monoclinic PbZnP₂O₇ (P2₁/c) by r2SCAN => P 3p electron count per atom (filled states) 1.1, DOS-weighted average of E − E_VBM over occupied P 3p states -5.52 eV, O 2p electron count per atom (filled states) 5.1, DOS-weighted average of E − E_VBM over occupied O 2p states -3.17 eV
cubic lead zirconate (Pm3̄m) by r2SCAN => Pb 6s electron count per atom (filled states) 1.9, DOS-weighted average of E − E_VBM over occupied Pb 6s states -6.12 eV, Pb 6p electron count per atom (filled states) 0.8, DOS-weighted average of E − E_VBM over occupied Pb 6p states -2.70 eV, Zr 4d electron count per atom (filled states) 1.8, DOS-weighted average of E − E_VBM over occupied Zr 4d states -2.97 eV